1. K4Ga3AlSi4O16 in I-4: PBEsol net magnetization 0.0 Bohr magnetons per atom
2. GaSiS in P-3m1, trigonal: r2SCAN+rVV10 net magnetization 0.0 Bohr magnetons per atom
3. Li3TiS3Br in Amm2, orthorhombic: r2SCAN+rVV10 net magnetization 0.0 Bohr magnetons per atom
4. MgHg4 in Im-3m, cubic: PBEsol net magnetization 0.0 Bohr magnetons per atom
5. monoclinic bismuth(III) oxide: r2SCAN+rVV10 net magnetization 0.0 Bohr magnetons per atom
6. hemimorphite (Zn4Si2O7(OH)2·H2O): r2SCAN net magnetization 0.0 Bohr magnetons per atom
7. actinium phosphide in Fm-3m, cubic: r2SCAN+rVV10 net magnetization 0.0 Bohr magnetons per atom
8. Zr2B2C in R-3m, rhombohedral: r2SCAN net magnetization 0.0 Bohr magnetons per atom
9. Li2B2Se5 in Cmcm, orthorhombic: r2SCAN net magnetization 0.0 Bohr magnetons per atom
10. VCo3B4 in Pmm2, orthorhombic: r2SCAN net magnetization 0.0 Bohr magnetons per atom
11. Cs2PbGeBr6 in Fm-3m, cubic: r2SCAN+rVV10 net magnetization 0.0 Bohr magnetons per atom
12. NaCaSb in P63/mmc: r2SCAN net magnetization 0.0 Bohr magnetons per atom
13. LiLaO(OH)2 in P21/m, monoclinic: HSE06 net magnetization 0.0 Bohr magnetons per atom
14. RbNbOCl4 in C2: r2SCAN+rVV10 net magnetization 0.0 Bohr magnetons per atom
15. SrAg2Sn2 in I4/mmm, tetragonal: r2SCAN+rVV10 net magnetization 0.0 Bohr magnetons per atom
16. Bi3S4 in P21/m, monoclinic: r2SCAN net magnetization 0.0 Bohr magnetons per atom
17. SrMg in Pm-3m, cubic: r2SCAN net magnetization 0.0 Bohr magnetons per atom
18. LiSr2Sn3 in P6/mmm: r2SCAN+rVV10 net magnetization 0.0 Bohr magnetons per atom
19. lithium fluoroborate in I-42m, tetragonal: r2SCAN net magnetization 0.0 Bohr magnetons per atom
20. BaGe6 in Cmcm: r2SCAN net magnetization 0.0 Bohr magnetons per atom
21. La2Al in I4/mcm, tetragonal: r2SCAN net magnetization 0.0 Bohr magnetons per atom
22. ZnAl2O4 spinel in Fd-3m: r2SCAN net magnetization 0.0 Bohr magnetons per atom
23. CaMo2Al4H in I4/mmm, tetragonal: r2SCAN net magnetization 0.0 Bohr magnetons per atom
24. cubic double perovskite Sr2CdWO6 in Fm-3m, cubic: r2SCAN net magnetization 0.0 Bohr magnetons per atom